First-principles data

## gaseous SiHF2I, name: difluoroiodosilane
r2SCAN-D4//ωB97X-D3(BJ) results
IP_ad: 9.99 eV

## gaseous PtI3, name: platinum triiodide
CCSD(T)//ωB97X-D3(BJ) results
remark: not checked against measurements; a ground state's spin is unsure
adiabatic IE with rearrangement upon ionization: 8.74 eV

## gaseous GaCl2(NHtBu), name: (tert-butylamido)dichlorogallium
PBE0-D3(BJ)//ωB97X-D3(BJ) results
remark: not checked against measurements; the ion is at best metastable
IP_ad: 8.48 eV

## gaseous InCpCl, name: chloro(cyclopentadienyl)indium
ωB97M-V//ωB97X-D3(BJ) results
remark: not checked against measurements
adiabatic IE with rearrangement upon ionization: 6.75 eV

## gaseous Co(OH2), name: aquacobalt
ωB97M-V//ωB97X-D3(BJ) results
remark: not checked against measurements; an electronic state is unsure
IP_ad: 6.17 eV

## gaseous HfF4(CO), name: carbonyltetrafluorohafnium
B2GP-PLYP-D3(BJ)//ωB97X-D3(BJ) results
remark: not checked against measurements; DFT may falsely share the charge between the ion's pieces
adiabatic ionization potential (cation consists of loosely bound fragments): 12.41 eV

## gaseous Mo(CO)2(N2), name: dicarbonyl(dinitrogen)molybdenum
B2GP-PLYP-D3(BJ)//ωB97X-D3(BJ) results
remark: not checked against measurements; a ground state's spin is unsure
IP_ad: 7.78 eV

## gaseous PCl2(NHtBu), name: (tert-butylamino)dichlorophosphine
ωB97M-V//ωB97X-D3(BJ) results
remark: not checked against measurements; the ion is at best metastable
IP_ad: 8.61 eV

## gaseous V(CF3)Cl2, name: dichloro(trifluoromethyl)vanadium
ωB97M-V//ωB97X-D3(BJ) results
remark: not checked against measurements
adiabatic IE with rearrangement upon ionization: 8.11 eV

## gaseous Ti(CH2SiMe3)Cl3, name: trichloro(trimethylsilylmethyl)titanium
r2SCAN-D4//ωB97X-D3(BJ) results
remark: not checked against measurements; the ion is at best metastable
IP_ad: 8.80 eV

## gaseous RuO2, name: ruthenium dioxide
PBE0-D3(BJ)//ωB97X-D3(BJ) results
remark: not checked against measurements
IP_ad: 9.89 eV
vertical first electron affinity: 2.18 eV
adiabatic electron affinity E$_{ea}$: 2.28 eV
VDE of the anion: 2.33 eV

## gaseous MoCl5(NHMe2), name: pentachloro(dimethylamine)molybdenum
B2GP-PLYP-D3(BJ)//ωB97X-D3(BJ) results
remark: not checked against measurements; a ground state's spin is unsure
IP_ad: 8.21 eV

## gaseous AsFCl2, name: dichlorofluoroarsine
PBE0-D3(BJ)//ωB97X-D3(BJ) results
remark: not checked against measurements
IP_ad: 10.72 eV
adiabatic electron affinity E$_{ea}$: 1.65 eV
VDE of the anion: 3.71 eV

## gaseous RhO(OH)2, name: dihydroxooxorhodium
ωB97M-V//ωB97X-D3(BJ) results
remark: not checked against measurements; a ground state's spin is unsure
IP_ad: 10.15 eV
adiabatic electron affinity E$_{ea}$: 2.21 eV
VDE of the anion: 2.45 eV

## gaseous ZrF, name: zirconium monofluoride
r2SCAN-D4//ωB97X-D3(BJ) results
remark: not checked against measurements; a ground state's spin is unsure
IP_ad: 6.65 eV
vertical first electron affinity: 0.79 eV
adiabatic electron affinity E$_{ea}$: 0.85 eV

## gaseous SO3, name: sulfur trioxide
B2GP-PLYP-D3(BJ)//ωB97X-D3(BJ) results
remark: not checked against measurements
IP_ad: 12.97 eV
vertical first electron affinity: 0.59 eV
VDE of the anion: 3.40 eV